Calculated properties

An Al substitutional on Ge in GeSb$_{2}$Se$_{2}$Te$_{2}$ (R3m) (1/4 substitution) was studied in rev-vdW-DF2, where its length of lattice vector a equals 4.159 Å, its lattice constant c equals 39.63 Å, its ⟨d⟩ from the doped site to its 6 NNs equals 2.854 Å and its relative change in volume per atom equals -0.781 %. Within GGA-PBE, C substituting for N (next to 1 Al and 5 Sc) in Sc6InAlN8 (Pmmm) (12.5% C) is found to have a calculated highest occupied to lowest unoccupied eigenvalue gap of 0.000 eV. Cu$_{4}$Pt (R$\bar{3}$m) was studied in MACE-MPA-0 (machine-learned potential), where its elastic stiffness coefficient c$_{44}$ equals 49.82 GPa, its Poisson's ratio (Voigt–Reuss–Hill average) equals 0.331, its polycrystalline P-wave velocity equals 4.541 km/s, its speed of sound (shear waves, polycrystal) equals 2.284 km/s and its θ$_{D}$ from elastic constants equals 324.4 K. The (100) facet of alpha-cristobalite-like CO$_{2}$ (P4$_{1}$2$_{1}$2) (6.0 Å thick) was studied in HSE06@PBE, where its E$_{vac}$ − E$_{CBM}$ equals 2.7 eV. A two-dimensional crystal of HfS$_{8}$TiZr$_{2}$ was studied in LDA (remark: doubtful: it includes the strain energy of another functional's geometry), where its alloy formation energy referenced to the corresponding Hf$_{3}$TiS$_{8}$ and Zr$_{3}$TiS$_{8}$ sheets equals -0.018 meV/atom. The (010) facet of CoNi$_{3}$Pd$_{2}$ (Amm2) (3.7 Å thick) was studied in WC, where its near-Fermi-level density of states (DOS, window half-width ≈ 0.2 eV) equals 1.570 states/eV per atom, its spin polarization near E$_{F}$ equals -76.77 % and its largest local magnetic moment (spin contribution) equals 2.083 Bohr magnetons. A Ge substitutional on Ga in ordered In$_{0.75}$Ga$_{0.25}$P (R3m) (1/4 substitution) was studied in GGA-PBE (remark: doubtful), where its total spin moment m$_{s}$ of the cell equals 0.262 Bohr magnetons and its largest local magnetic moment (spin contribution) equals 0.043 Bohr magnetons. Within r²SCAN, AsGa$_{5}$NP$_{3}$ (Imm2) is found to have an E$_{form}$ of -0.4 eV atom⁻¹. MgO$_{6}$Si$_{2}$Zn (R3) was studied in GGA-PBE, where its ρ$_{calc}$ equals 4.366 g/cc, its nearest-neighbor distance averaged over all atoms equals 1.832 Å, its length of lattice vector a equals 4.794 Å, its average distance between Zn and its 3 nearest neighbours equals 1.986 Å and its average distance between Mg and its 3 nearest neighbours equals 2.022 Å. Within PET-MAD-S 1.6 (machine-learned potential), Al$_{2}$IrRh (P4/mmm) is found to have a V/N of 13 Å³/atom. A sheet of 2H-SnS2 (P-3m1) (2 layers) was studied in PBE+D3(BJ), where its energy of cleavage equals 0.3 J m⁻². A Ga substitutional on Si (site 2 of 2) in ordered Ge$_{1.5}$Si$_{1.5}$N$_{4}$ (C2) (1/6 substitution) was studied in r²SCAN+D3(BJ), where its calculated largest spacing between adjacent energy levels near the Fermi level equals 2.761 eV and its calculated highest occupied to lowest unoccupied eigenvalue gap equals 0.000 eV. Ba$_{4}$O$_{12}$PbSnZr$_{2}$ (I4/mmm) was studied in GGA-PBE (remark: doubtful), where its calculated electronic band gap equals 0.9 eV. Within SevenNet-l3i5 (machine-learned potential), Cl$_{2}$LaLuO$_{2}$ (Imma) is found to have an E$_{form}$ of -3.1 eV atom⁻¹. Within AM05, YScAl2O6 (R3) is found to have a V/N of 11 Å³/atom. A sheet of Mo2SeS3 was studied in LDA, where its E$_{vac}$ − E$_{CBM}$ equals 4.4 eV.